HSE predicts that LaC2 [C2/c] has a density of states N(E) averaged over approximately EF ± 0.2 eV of 0.245 states/eV per atom.
vdW-DF-cx gives NaCa2Ga4 [Immm] (-2.25% biaxial strain in the (100) plane, other dimensions held) a density of states N(E) averaged over approximately EF ± 0.2 eV of 0.444 states/eV per atom.